Computed values

Calculations on an O atom (of a hydroxyl; neighbours Ga at 2.03 Å (which has 5 O), In at 2.26 Å (6 O), Zn at 2.38 Å (5 O); H at 0.968 Å; 0.97 Å from the defect) at interstitial H (charge +1; as a hydroxyl; nearest metals Ga at 2.5 Å, Zn at 2.7 Å, Zn at 2.7 Å, In at 2.8 Å and Zn at 2.8 Å) in amorphous InGaZnO₄ quenched at 3 K/ps with HSE06 on r2SCAN geometries (remark: such values missed their lab check; a learned potential made the glass) yield a quadrupole coupling C_Q of ¹⁷O of -7.15 MHz and a field-gradient asymmetry η of 0.19.
With r2SCAN+rVV10, we obtain for a polar o-phase (Pca21) Hf₀.₅Zr₀.₅O₂ (010) film with 6 layers of metal ions and vacuum on both sides (alternating hafnium and zirconium planes, polar along c, oxygen atoms added in peroxide form, 2 for every 27 Å² of each face) (remark: not checked against measurements; the k-mesh can miss a band edge) an ionisation energy (mean of both faces) of 7.99 eV, an electron affinity (mean of both faces) of 4.88 eV and a computed band gap (counting any surface states) of 3.11 eV.
Calculations on beta′-AuZn ((001)-oriented single crystal, current in the (001) plane at 90° to [100], completely diffuse boundary scattering at the surfaces) with r2SCAN + a Boltzmann size-effect model (remark: not checked against measurements; its bulk resistivity comes from a calculation that missed its lab check; the phonons aren't converged; the lattice has imaginary phonons at 295 K in one or more functionals) yield a square-wire resistivity at 295 K (5 nm wide) of 28.5 μΩ cm, a square-wire resistivity at 295 K (10 nm wide) of 19.9 μΩ cm and a square-wire resistivity at 295 K (20 nm wide) of 15.2 μΩ cm.
With r2SCAN-D4/SMD//B3LYP-D4, we obtain for the aqueous cleavage of the Ta-O bond of TaO(OH)2-OTaO(OH)2 (a cluster model of Ta2O5) by F⁻ (3 further explicit waters, etchant at 1 mol/L, a path on which the metal first binds the new group) (remark: this method missed its lab check; the metal has fewer neighbors than in many solids, so may react far more easily than its film; the metal may hold too few waters; ωB97M-V's barriers on metals are below measured ones; forms with a further bridge, which can be much lower, were left out) a Gibbs energy barrier at 25 °C (largest rise from the reactants or any minimum reached first) of 58.7 kJ/mol and a log10 of the Eyring rate per bond in s⁻¹ (25 °C, 1 mol/L of etchant) of 2.5.
Calculations on the surface reaction AlBrI₃* → AlBrI₂* + I* on the Al-terminated γ-TiAl(110) surface with RPBE//rev-vdW-DF2 (remark: this method puts whole depositions too far uphill) yield a reaction energy (each species adsorbed separately) of -1.09 eV.
Calculations on substitutional boron on the carbon site in 4H-SiC (P6₃mc, no. 186) (most stable geometry for each charge state) with DD-r2SCAN (remark: not checked against measurements) yield a lowest principal value of the elastic dipole (positive if it expands the crystal) (charge -1, Fermi level at the valence band top) of 6.4 eV, a middle principal value of the elastic dipole (positive if it expands the crystal) (charge -1, Fermi level at the valence band top) of 6.4 eV and a highest principal value of the elastic dipole (positive if it expands the crystal) (charge -1, Fermi level at the valence band top) of 10.5 eV.
Calculations on a surface Ti atom (bonded to 5 N, and to N of the adsorbate; 0.2 Å above the adsorbate-free surface's top heavy atom) beside the adsorbed product of the step Hf(NEtMe)4 → Hf(NEtMe)3* + NEtMe* on clean (100)-oriented TiN surface (surface concentration Γ = 0.86 nm⁻²) with r2SCAN ΔSCF on r2SCAN+rVV10 geometries (remark: its lab check passed, but had no case like this; its calibration, in a metal, may not carry over; the product may have lower forms) yield a core-level Ti 2p3/2 binding energy (from the Fermi level, calibrated to one measured line) of 455.25 eV.
With r2SCAN+rVV10, we obtain for SO2 adsorbed on bare RuAl(110) (coverage 1.00 per nm², intact) a net Bader charge on the adsorbate of -0.97 e and a work function change on adsorption of 0.76 eV.
With HSE06 hybrid DFT, we obtain for V_O defect in amorphous In-Ga-Zn oxide, In/Ga/Zn = 1/1/4 (N = 156 atoms, sample 5, E_F − E_CBM = 0, with respect to ½O₂) (remark: a learned potential made the glass; not checked against measurements) a formation energy at the most stable site (charge 0) of 2.50 eV.
Calculations on Hf(N(CH3)2)3Cp(NH) adsorbed on Hf/N-terminated HfN(100) with rev-vdW-DF2 yield a net Bader charge on the adsorbate of -1.49 e, a work function change on adsorption (one adsorbate per 1.54 nm²) of -0.10 eV and a highest harmonic wavenumber of the adsorbate of 3415 cm-1.
Calculations on the gas-phase dissociative electron attachment e⁻ + Hthd → (CH3)3CC(O)CHC(OH)C(CH2)(CH3)2 + H⁻ (parent molecule: 2,2,6,6-tetramethyl-3,5-heptanedione (enol)) with B2GP-PLYP-D3(BJ)//ωB97X-D3(BJ) (remark: not checked against measurements) yield a thermochemical threshold energy at 0 K of 3.75 eV.
Calculations on the reaction [C6H6N]* + Ru(EtCp)2 → EtCp* + [C6H6N]Ru(EtCp) (Ru(EtCp)2 = bis(ethylcyclopentadienyl)ruthenium) at a full inhibitor layer of aniline (bound by aniline → C6H6N* + ½ H2; 5.4 per nm²) on bare Cu(111) slab (10 Pa gas pressure, 1.48 nm² cell) with transition-state theory on rev-vdW-DF2//r2SCAN+rVV10 (remark: not checked against measurements; a surface atom is drawn up, over an unknown barrier; from a constrained structure, not a true saddle; the final products' energy is unknown; with estimated vibrations) yield a log10 of the net rate per site in s⁻¹, ignoring competing reactions (150 °C) of -30.6, a log10 of the net rate per site in s⁻¹, ignoring competing reactions (250 °C) of -24.9 and a log10 of the net rate per site in s⁻¹, ignoring competing reactions (350 °C) of -20.9.